DFT results

* HfO8V3 [Cm]: DFT (PBEsol) mean first-shell distance at the V site 1.931 angstrom
* V2WCN2 [Pm]: r2SCAN meta-GGA mean first-shell distance at the V site 2.015 angstrom
* V4Ni4GeSi3 [Pm]: DFT (PBEsol) mean first-shell distance at the V site 2.687 angstrom
* NiPtSi4V2 [Pm]: DFT-LDA mean first-shell distance at the V site 2.692 angstrom